formula	space group	case	functional	remark	result
zirconium adatom on copper (111)	-	-	r2SCAN+rVV10	functionals disagree on its spin	closest Cu separation at the diffusion saddle point (lowest-barrier hop) 2.50 Å; elevation above the unadsorbed surface's outermost atom at the activated state of the easiest hop 1.95 Å; q_Bader at the saddle point of the easiest hop 1.06 e; adatom local spin magnetic moment, magnitude, by Hirshfeld analysis at the saddle of the minimum-barrier hop 1.36 μB
W(110)-(2×1)-O with O in threefold hollows at half-monolayer coverage	-	band of the Hf-Cl stretch of Cl bonded to Hf (one mode per cell) at the reacting site after the step HfCl4 → HfCl3* + Cl*, 1.1 nm² cell	r2SCAN+rVV10	such values missed their lab check in r2SCAN+rVV10; the product may have lower forms	ν̃_harm 379 cm-1
Si(111) with an overlayer of SiO2	-	Si atom (bonded to 4 Si at 2.33 to 2.36 Å; 2.6 Å from the defect's centre; 7.9 Å into the Si from the other interface) at interstitial H (charge -1; 8.5 Å into the Si from the interface) in a stack	HSE06 ΔSCF	atoms' shifts narrowly missed their lab check; one small model of the interface; the frozen core made Si's shifts 12% too large in test molecules	silicon 2p core-electron binding energy relative to its average inside the Si with the defect absent -0.56 eV
W2C	P-31m	vacancy-mediated migration of hafnium, on W's site, paired with a vacancy of W	PBEsol on r2SCAN geometries	not checked against measurements; activation energies built on it missed their lab check	in-plane migration barrier, (001) plane 3.18 eV; upper bound on the barrier to 3D long-range migration, Em 3.37 eV; energy of the highest solute–vacancy exchange transition state above the lowest-energy solute–vacancy pair 2.92 eV
SiF3CH3 + HF → SiF4 + CH4 (gas-phase protonolysis)	-	-	transition-state theory with Eckart tunneling on CCSD(T)//ωB97X-D3(BJ)	the same calculation in ωB97M-V missed its lab check on rates	log10 of the high-pressure-limit rate constant (cm³ molecule⁻¹ s⁻¹) at 100 °C -35.8; log10 of the high-pressure-limit rate constant (cm³ molecule⁻¹ s⁻¹) at 200 °C -31.1; log10 of the high-pressure-limit rate constant (cm³ molecule⁻¹ s⁻¹) at 300 °C -28.0; log10 of the high-pressure-limit rate constant (cm³ molecule⁻¹ s⁻¹) at 400 °C -25.8
Al3Ni2	P-3m1	vacancy-mediated migration of calcium, on Ni's site, paired with a vacancy of Ni	r2SCAN meta-GGA	in the lowest pair an atom of Al has filled the Ni vacancy and left its own site empty	magnetic moment of Ca in the lowest-energy state 0 μB; ground-state relaxation volume 14.9 Å³; d_min(Ca-Al) in the lowest-energy configuration 2.87 Å; d_min(Ca-Ni) in the lowest-energy configuration 3.02 Å
densified glassy SiO2	-	reaction Si-O + HCl → Si-Cl + H-O of one molecule with one Si-O bond, at one 1.65 Å bond picked for a low transition state, with the attacked Si bonded to 4 O, and the leaving O to 2 Si at an angle of 116° to the bond, with the molecule beside it, before it reacts	r2SCAN+rVV10	the glass is a bond-switching model	attacked-Si Bader charge 3.26 e; Bader charge q(O) of the leaving atom -1.62 e; QTAIM charge of the molecule's Cl atom -0.34 e; net Bader charge on the transferring H 0.34 e
V2AlC	P63/mmc	K migration by the vacancy mechanism, on Al's site, paired with a vacancy of Al	RPBE on r2SCAN geometries	not checked against measurements	solute–vacancy binding energy (positive = attractive) 0.83 eV